When a Nb_Hf-Al_Hf pair in monoclinic hafnia (charge -1, spin 1/2, about C1 symmetry, nucleus: O with 2 Hf at 2.04 to 2.11 Å and 1 Nb at 2.06 Å, 2.06 Å from the atom with the most spin) is calculated with DFT-HSE06, the a_iso(¹⁷O) is 0.91 MHz, the A_dip(¹⁷O) (A∥ = A_iso + 2A_dip) is -3.05 MHz, the CQ(¹⁷O) is -1.47 MHz, the quadrupole asymmetry parameter is 0.76, the Voronoi atomic spin population ρ is 0.027 electrons and the integrated p spin density inside the atomic PAW sphere is 0.003 electrons.
When F on O's site next to Ga on Zr's site in monoclinic ZrO2 [P21/c] (charge +1, spin 1/2, on the O site with 3 Zr at a mean 2.09 Å, about C1 symmetry, nucleus: O with 1 Ga at 1.90 Å and 2 Zr at 2.10 to 2.15 Å, 2.67 Å from the atom with the most spin) is calculated with DFT-HSE06 (remark: a lower, rearranged state exists), the a_iso(¹⁷O) is -5.08 MHz, the A_dip(¹⁷O) (A∥ = A_iso + 2A_dip) is -5.82 MHz, the CQ(¹⁷O) is -3.38 MHz, the quadrupole asymmetry parameter is 0.32, the Voronoi atomic spin population ρ is 0.030 electrons and the spin-up minus spin-down s occupation in the atom's PAW sphere is 0.001 electrons.
We ran PBEsol on HSE06 geometries on a H_i-Y_Al pair in α-aluminum oxide (charge 0, spin 1/2, about C1 symmetry, nucleus: O with 4 Al at 1.86 to 1.98 Å and 1 H at 2.01 Å, 2.01 Å from the atom with the most spin) (remark: this charge is never the stable one) and found that its a_iso(¹⁷O) is -40.1 MHz, its A_dip(¹⁷O) (A∥ = A_iso + 2A_dip) is -10.4 MHz, its CQ(¹⁷O) is 2.11 MHz and its Voronoi atomic spin population ρ is 0.060 electrons.
We ran DFT-HSE06 on an Y_Zr-Ti_Hf pair in HZO [Pc, monoclinic] (polar orthorhombic phase, Hf and Zr in alternate (001) planes, charge 0, spin 1/2, about C1 symmetry, nucleus: O with 1 Ti at 2.03 Å, 1 Hf at 2.11 Å, 1 O at 2.23 Å and 1 Y at 2.38 Å, with the most spin) (remark: a lower, rearranged state exists) and found that its a_iso(¹⁷O) is -62.1 MHz, its A_dip(¹⁷O) (A∥ = A_iso + 2A_dip) is -78.4 MHz, its CQ(¹⁷O) is -7.53 MHz, its quadrupole asymmetry parameter is 0.37, its Voronoi atomic spin population ρ is 0.497 electrons and its spin-up minus spin-down s occupation in the atom's PAW sphere is 0.011 electrons.